Calculated properties

CrRhPd6 (P4/mmm) by r²SCAN (remark: doubtful) => magnetic moment 0.00 μ_B/atom